- V$_{2}$Se$_{3}$ in C2/m, #12: r2SCAN+rVV10 electron effective mass 1.90 m_e
- NHS2O4Cl2 in P21/c: r2SCAN+rVV10 electron effective mass 1.70 m_e
- CaCrSi$_{2}$O$_{6}$ in C2/c, #15: r2SCAN+U electron effective mass 4.70 m_e
- SnV(PO$_{4}$)$_{2}$ in P2$_{1}$/m, #11: r2SCAN+U electron effective mass 0.66 m_e
- LuZn$_{3}$GaO$_{6}$ in R3m, #160: r²SCAN electron effective mass 0.31 m_e
- YBrF$_{2}$ in R-3m, #166: r2SCAN+rVV10 electron effective mass 2.10 m_e
- Bi2NiGaO6 in R3: r2SCAN+U electron effective mass 4.00 m_e
- SiSe$_{2}$ in Cmc2$_{1}$, #36: r2SCAN+rVV10 electron effective mass 0.31 m_e